DFT results

CuSbSe2 (Pm) by r2SCAN+rVV10 => electrons per atom (filled shells, Cu 3d) 9.8, band centre from the Fermi level (filled shells, Cu 3d) -1.89 eV, electrons per atom (filled shells, Sb 5s) 1.8, band centre from the Fermi level (filled shells, Sb 5s) -9.13 eV, electrons per atom (filled shells, Sb 5p) 2.6, electrons per atom (filled shells, Se 4p) 4.6
Y4BiAs3 (P6_3/mmc) by r2SCAN+rVV10 => interband ε2 (0.5 eV) 12, interband ε2 (0.75 eV) 10, interband ε2 (1 eV) 9.5, interband ε2 (1.25 eV) 9.3, interband ε2 (1.5 eV) 9.8, interband ε2 (2 eV) 10
Pt6AuAl (P4/mmm) by r2SCAN => interband ε2 (3 eV) 12, interband ε2 (5 eV) 5.1
YAgZn17 (R3m) by r2SCAN => states at the Fermi level 0.25 per eV per atom